formula; space group; system; method; remark; surface energy [J/m²]
Y3NiCu2Al3; P-62m; (10-10) surface, 18.0 Å film; PET-OMat-S (machine-learned potential); -; 1.3
AlTa2C (11-20) surface; R3m; 4.6 Å film; SevenNet-l3i5 (machine-learned potential); -; 2.3
AgPdZr (11-20) surface; P6_3/mmc; 9.4 Å film; LDA; doubtful: it includes the strain energy of another functional's geometry; 1.8
Y5Ir4Ni; P4/mmm; (110) surface, 9.4 Å film; PBEsol; -; 1.4
Sn2Ga2In3 (1 1 0) surface; C2/m; 9.1 Å film; HSE06; doubtful: it includes the strain energy of another functional's geometry; 0.4
Bi3CuO6 (1 1 0) surface; P2/m; 9.5 Å film; HSE06; -; 0.4
InHf2B2 (1 1 0) surface; Cmmm; 9.1 Å film; r2SCAN; -; 2.3
Al2ZrSi (1 0 0) surface; I4/mmm; 9.6 Å film; vdW-DF-C09; doubtful: it includes the strain energy of another functional's geometry; 1.9
SrLiP (11-20) surface; P-6m2; 4.2 Å film; r²SCAN+D4+SOC; -; 0.7
Cr2MnTeO8 (0 1 0) surface; Cmmm; 9.6 Å film; MACE-MPA-0 (machine-learned potential); not the ground state; 0.9
Ga4NPAs2 (1 0 0) surface; I-42m; 13.3 Å film; AM05; doubtful: it includes the strain energy of another functional's geometry; 1.1
Sn4AgAuNi2 (0 1 0) surface; C2/m; 8.2 Å film; BEEF-vdW; doubtful: it includes the strain energy of another functional's geometry; 0.8
InRh5Ta4 (1 1 0) surface; P4/mmm; 4.1 Å film; r²SCAN+rVV10+SOC; doubtful: it includes the strain energy of another functional's geometry; 2.6
SnSr2S3 (0 0 1) surface; C2/c; 11.9 Å film; optB88-vdW; doubtful: it includes the strain energy of another functional's geometry; 0.6
Rh3Ir4Fe (0 1 0) surface; C2/m; 5.4 Å film; PET-OMat-S (machine-learned potential); -; 2.7
BaMgSi; Pnma; (010) surface, 7.1 Å film; LDA; doubtful: it includes the strain energy of another functional's geometry; 0.9
TlHgCl (1 0 0) surface; P4/nmm; 4.4 Å film; HSE12; doubtful: it includes the strain energy of another functional's geometry; 0.1
CrPd3Cu3; P63/m; (0001) surface, 11.0 Å film; HSE06; "not the ground state; doubtful: it includes the strain energy of another functional's geometry"; 1.2
AlNaSe2 (1 1 0) surface; I-42d; 7.0 Å film; PET-OMat-S (machine-learned potential); -; 0.4
Pd5Hf3 (1 1 0) surface; P4/mmm; 4.8 Å film; PBEsol; -; 1.7
PtV4 (10-11) surface; R-3m; 10.5 Å film; PBEsol; -; 3.1
NbTa2SiC4 (11-20) surface; P3m1; 6.6 Å film; HSE06; doubtful: it includes the strain energy of another functional's geometry; 2.0
Sn2In3NiY3 (10-10) surface; P-62m; 6.5 Å film; mBEEF; doubtful: it includes the strain energy of another functional's geometry; 0.8
Fe3B2 (1 0 1) surface; P4/mbm; 5.0 Å film; HSE06; doubtful: it includes the strain energy of another functional's geometry; 3.1